DFT results

| crystal | symmetry | functional | theoretical energy gap [eV] |
|---|---|---|---|
| As3Ga4InN2 | R3m, #160 | HSEsol | 0.0 |
| Al3CuGe2In3 | P-62m, #189 | DFT-HSE06 | 0.0 |